Calculated properties

Crystal & Case & Theory & Remark & Passivation reaction energy (negative if exothermic) exchanging atoms with O₂ molecules and H₂ molecules at a Fermi level at mid-gap of Ge [eV] & Energy of the passivation reaction consuming H₂O and liberating 1/2 H₂, for a Fermi level in the middle of the Ge gap (negative values exothermic) [eV] \\
\hline
Ge_3≡Ge• + OH near the HfO₂/Ge(001) interface & 0.4 Å beneath the top (001) surface of Ge in contact with HfO₂, interface 1 & r2SCAN & one site in one model; the site was built around H, so may be tight; a lower structure may be missing; the passivant also bonds to other atoms; includes a wider rearrangement of the stack; not checked against measurements & -2.82 & -0.33 \\